HSE predicts that orthorhombic HfO$_{2}$ (Pca21, No. 29) with 12.5% of its cations replaced by La, one (001) cation plane being filled before the adjacent one is started, and 3.12% of its O sites left vacant to balance the charge (stress-free, Hf28La4O62 cell, single domain, axis 1 the long one and 3 along the polarization as counted from fluorite) (remark: not checked against measurements; the polar phase is strongly distorted) has a piezoelectric constant e33 of -0.93 C/m², a piezoelectric constant e31 of -0.66 C/m², a piezoelectric constant e32 of -0.81 C/m², a piezoelectric constant e15 of -0.04 C/m² and a piezoelectric constant e24 of 0.40 C/m².
LDA predicts that polar orthorhombic (Pca21) Hf0.5Zr0.5O2 with Ho on 18.8% of the cation sites and compensating vacancies on 4.69% of the O sites (stress-free, one quasi-random Hf13Zr13Ho6O61 cell, single domain, axis 1 the long one and 3 along the polarization as counted from fluorite) (remark: not checked against measurements; the polar phase is strongly distorted; a more distorted form of the stress-free polar phase is lower; functionals disagree widely) has a piezoelectric constant e33 of 0.57 C/m².
r2SCAN+rVV10 gives wurtzite AlN with 2.08% of the anions replaced by As (stress-free, Al48N47As cell, single domain) (remark: not checked against measurements) a piezoelectric constant e33 of 1.52 C/m², a piezoelectric constant e31 of -0.58 C/m², a piezoelectric constant e15 of -0.31 C/m² and a piezoelectric constant e31,f of a clamped film of -1.01 C/m².
GGA-PBEsol gives wurtzite GaN co-doped with Ca (16.7% of cation sites) and Zr (16.7% of cation sites) ((0001) film at 0% biaxial strain, one quasi-random Ga32Ca8Zr8N48 cell, single domain) (remark: not checked against measurements) a piezoelectric constant e33 of 1.48 C/m², a piezoelectric constant e31 of -0.59 C/m², a piezoelectric constant e15 of -0.30 C/m² and a piezoelectric constant e31,f of a clamped film of -1.37 C/m².
GGA-PBEsol predicts that polar orthorhombic (Pca21) HfO$_{2}$ with Ca on 3.12% of the cation sites and W on 3.12% of the cation sites (stress-free, one quasi-random Hf30CaWO64 cell, single domain, axis 1 the long one and 3 along the polarization as counted from fluorite) (remark: not checked against measurements) has a piezoelectric constant e33 of -1.36 C/m², a piezoelectric constant e31 of -1.84 C/m², a piezoelectric constant e32 of -1.44 C/m², a piezoelectric constant e15 of -0.26 C/m² and a piezoelectric constant e24 of 0.68 C/m².
LDA predicts that polar orthorhombic (Pca21) ZrO$_{2}$ with La on 9.38% of the cation sites and V on 9.38% of the cation sites (stress-free, one quasi-random Zr26La3V3O64 cell, single domain, axis 1 the long one and 3 along the polarization as counted from fluorite) (remark: not checked against measurements) has a piezoelectric constant e33 of -1.61 C/m², a piezoelectric constant e31 of -2.89 C/m², a piezoelectric constant e32 of -2.39 C/m², a piezoelectric constant e15 of -0.45 C/m² and a piezoelectric constant e24 of 1.01 C/m².
r²SCAN gives Sr-doped polar orthorhombic (Pca2_1) HfO$_{2}$ with Sr on 3.12% of cation sites, compensating vacancies on 1.56% and uncompensated vacancies on 3.12% of the O sites (stress-free, one quasi-random Hf31SrO61 cell, single domain, axis 1 the long one and 3 along the polarization as counted from fluorite) (remark: not checked against measurements) a piezoelectric constant e33 of -1.39 C/m², a piezoelectric constant e31 of -1.57 C/m², a piezoelectric constant e32 of -1.39 C/m², a piezoelectric constant e15 of -0.28 C/m² and a piezoelectric constant e24 of 0.52 C/m².